{"formula": "HfAgGa2", "sg": "P4/mmm", "case": "on the lattice of NbAgGa2", "xc": "HSE06 hybrid DFT", "density of states within about 0.2 eV of the Fermi energy [states/eV per atom]": 0.236}
{"formula": "rhombohedral In4GaAsSb4", "sg": "R3m", "xc": "v2-sregTM", "density of states within about 0.2 eV of the Fermi energy [states/eV per atom]": 0.040}
{"formula": "orthorhombic Ag-Al compound Ag4Al", "sg": "Immm", "xc": "optPBE-vdW", "density of states within about 0.2 eV of the Fermi energy [states/eV per atom]": 0.264}
{"formula": "cubic Y-Ga compound Y3Ga", "sg": "Pm-3m", "xc": "AM05", "density of states within about 0.2 eV of the Fermi energy [states/eV per atom]": 1.208, "⟨vF⟩ [10⁵ m/s]": 2.911}
{"formula": "Sc4CB", "sg": "P2/m", "case": "on the lattice of Sc4CN", "xc": "HISS", "density of states within about 0.2 eV of the Fermi energy [states/eV per atom]": 0.530}
{"formula": "cubic Nb-Ru-Sn compound Nb6RuSn", "sg": "Pm-3", "xc": "HSE06 hybrid DFT", "density of states within about 0.2 eV of the Fermi energy [states/eV per atom]": 0.540}
{"formula": "trigonal Co2Ge2Si", "sg": "P-3m1", "xc": "r2SCAN meta-GGA", "density of states within about 0.2 eV of the Fermi energy [states/eV per atom]": 0.427, "isotropically averaged Drude plasma energy [eV]": 3.234, "intraband plasma frequency ωp (E ∥ ab) [eV]": 3.240, "unscreened plasma frequency along c [eV]": 3.222, "(ρλ)_avg over directions [10⁻¹⁶ Ω m²]": 19.53, "in-plane ρλ product [10⁻¹⁶ Ω m²]": 20.85}
{"formula": "hexagonal Ni-Sn compound NiSn", "sg": "P63/mmc", "xc": "HSE06 hybrid DFT", "density of states within about 0.2 eV of the Fermi energy [states/eV per atom]": 0.387, "⟨vF⟩ [10⁵ m/s]": 9.612}